Compound  Symmetry  Case  Theory  Result
ordered In0.5Al0.5P  P-4m2, no. 115  substitutional Sc impurity at the Al site  r²SCAN  distance from the Sc atom to its nearest neighbour, P (charge 0) 2.55 Å; displacement of the Sc atom from the lattice site (charge 0) 0.01 Å
zinc-blende boron monophosphide  F-43m, no. 216  substitutional Sc impurity at the B site  r²SCAN  distance from the Sc atom to its nearest neighbour, P (charge +2) 2.30 Å; displacement of the Sc atom from the lattice site (charge +2) 0.79 Å; distance from the Sc atom to its nearest neighbour, P (charge +1) 2.32 Å; displacement of the Sc atom from the lattice site (charge +1) 0.74 Å; distance from the Sc atom to its nearest neighbour, P (charge 0) 2.26 Å; displacement of the Sc atom from the lattice site (charge 0) 0.93 Å